First-principles data

A Zn atom (bonded to 4 O at 1.86 to 2.11 Å) in InGaZnO<sub>4</sub> (amorphous) (defect-free, quenched sample 7) was studied in HSE06 on r2SCAN geometries (remark: such values missed their lab check; a learned potential made the glass), where its ⁶⁷Zn quadrupole coupling constant (C_Q) equals -30.2 MHz.